[r2SCAN] rhombohedral Zn3In2N4 (R-3m): formation enthalpy = -0.01 eV/atom
[r2SCAN] orthorhombic AcMnN2 (Cmce): V/N = 15.1 A^3/atom
[diffusion Monte Carlo on cohesion (with LDA's fixed nodes)] anti-CdCl2-type Cs2O (R-3m): DMC cohesive energy = 2.52 eV/atom [experimental value: cohesive energy 179.6 kcal/mol (experimental atomization energy per formula unit)]
[r2SCAN+rVV10] rhombohedral RbLiHfTeO6(11-20) surface (R3): E_surf = 1.20 J m⁻²